Si4SSe7 [No. 5] by LDA => calculated Eg (direct) 2.212 eV
ZrMoN2 [No. 166], under an applied pressure of 10 GPa by CHGNet 0.3.0 (machine-learned potential) => average volume per atom 10.8 Å³/atom
Cd3GaN [No. 221] by RPBE => average volume per atom 20.5 Å³/atom
Rb2Ca2AsSb [No. 99], (001) biaxial strain, ε = +0.5% by LDA => average volume per atom 35.6 Å³/atom
CdF2 [P42/mnm], -1.2% biaxial strain in the (001) plane by PBEsol => electron effective mass 0.42 m_e [experiment: unstrained CdF2 (Fm-3m): electron mass 0.4 m_e]
GeAs2S2Te2 [I-4m2] by PBEsol => DOS within ~0.2 eV of EF 0.272 states/eV per atom
α-quartz SiO2 [No. 154] by LDA => calculated energy band gap 5.60 eV [experiment: band gap 9.0 eV (quartz, approximate)]
Na4MnSiF12 [No. 166] by LDA (remark: doubtful) => hole effective mass (harmonic mean over directions) 7.169 m_e
MnFeNi2 [No. 47] by PET-OMat-S (machine-learned potential) => frequency of the lowest Γ-point optical mode (negative values denote imaginary frequencies) 144.4 cm^-1
Zr2GeSiO8 [No. 82], (100) plane strained biaxially by +2%, remaining dimensions unchanged by HSE06@PBE => calculated energy band gap 5.77 eV
SnGeSi6 [No. 160] by r2SCAN (remark: without LO-TO splitting) => maximum zone-center phonon frequency (no LO-TO splitting) 482 cm^-1
TiFeTe4 [No. 10], (100) biaxial strain, ε = -3% by rVV10 => calculated energy band gap 0.00 eV
Ge3Sn3N8 [No. 166], (11-20) biaxial strain, ε = +1% by rSCAN => hole effective mass (harmonic mean over directions) 0.713 m_e
Ba4InNbO8 [C2/m], +3% biaxial strain in the (100) plane by r2SCAN => longest In–X distance (X = first-shell neighbor) 2.322 Å, perpendicular strain ε⊥ along the (100) normal -2.246 %
Fe3NiB4 [No. 31], (100) biaxial strain, ε = +0.75% by PBEsol => DOS within ~0.4 eV of EF 0.645 states/eV per atom, spin polarization near the Fermi level -49.30 %, highest spin magnetic moment among all atomic sites 1.173 μB, total energy per atom referenced to zero strain 1.122 meV/atom, mean in-plane stress (negative in compression) 3.288 GPa
YC2 [No. 191], at the lattice parameters of YB2 by PBEsol (remark: doubtful) => average Fermi velocity 6.528 10⁵ m/s
AlBNP [No. 187], (0001) biaxial strain, ε = -1.6% by PBE+D3(BJ) (remark: without LO-TO splitting) => maximum zone-center phonon frequency (no LO-TO splitting) 1083 cm^-1
NbMoNi6 [No. 187] by PBE => average volume per atom 12.1 Å³/atom
CsBiO2 [P4mm] by rSCAN => calculated energy band gap 1.25 eV
HfSiC2 [No. 156], (11-20) plane strained biaxially by -1.5%, remaining dimensions unchanged by PBE => frequency of the lowest Γ-point optical mode (negative values denote imaginary frequencies) 22.23 cm^-1
Nb3Rh [Pm-3n] by PET-MAD-S 1.6 (machine-learned potential) => E_form -0.31 eV atom⁻¹
FeVO4 [Cmcm] by AM05+U (remark: not the ground state) => magnetic moment per atom 0.83 μ_B/atom
GaAlNP [R3m] by PET-MAD-S 1.6 (machine-learned potential) => Voigt–Reuss–Hill shear modulus 59.58 GPa, Hill Young's modulus EH 151.4 GPa, C11 182.1 GPa, C12 54.99 GPa, C13 68.33 GPa, C33 259.2 GPa
WMoTe4 [No. 187] by PET-MAD-S 1.6+D3(BJ) (machine-learned potential) => C44 7.45 GPa, νH 0.252